Calculated properties

We ran HSE on La on In's site in In3AlAs4 (P-43m) (an ordered alloy) and found that its minimum La–As interatomic distance in charge state 0 is 2.85 Å and its displacement of La from the lattice site in charge state 0 is 0.08 Å.